| Formula | Space group | Functional | Theoretical band gap [eV] |
|---|---|---|---|
| Sn₂ZrGeO₈ | Pmm2, #25 | HSEsol | 2.05 |
| YInGa₂O₆ | R3, #146 | mBJ | 4.54 |